* fluorine-passivated Si(100)-2×1 surface with one fluorine atom on each dimer atom, etch step (*O)(*Si)(*SiF)SiF + HF(g) → (*O)(*Si)SiF2 + *SiHF (HF breaking the Si-Si dimer bond; O inserted in one of its back bonds), lateral cell size: 1.18 nm²: HSE06-D3(BJ)//r2SCAN+rVV10 (remark: its k-points omit Γ, so the gap may be too wide) calculated gap of the thin slab with its surface states (before the step) 2.10 eV, highest occupied level of the slab (before the step, relative to vacuum) -7.22 eV, lowest unoccupied level of the slab (before the step, relative to vacuum) -5.11 eV, calculated gap of the thin slab with its surface states (at the transition state) 2.09 eV, calculated gap of the thin slab with its surface states (with the products adsorbed) 2.12 eV